DFT results

Q: What does PBEsol ΔSCF on r2SCAN geometries give for a Zr atom (bonded to 7 O at 2.02 to 2.41 Å; 4.0 Å from the defect's centre; 2.7 Å into the orthorhombic Hf0.5Zr0.5O2 from the electrode's outer plane that the polarization points towards) at Cl on O's site (1.6 Å into the orthorhombic Hf0.5Zr0.5O2 from the electrode's outer plane that the polarization points towards) in a stack of Hf0.5Zr0.5O2 (orthorhombic) between TiN(111) contacts (remark: atoms' shifts narrowly missed their lab check; one small model of the interface; includes a wider rearrangement of the stack; atoms move off their sites; the stack's own moments are left out; a final state screened by an electron from the metal, up to 1 eV under the poorly screened one; the oxide's binding energies are probably too high)?
A: The Zr 3d XPS binding energy difference (solid vs. Fermi level minus gas-phase ZrF4 vs. vacuum level) is -9.14 eV.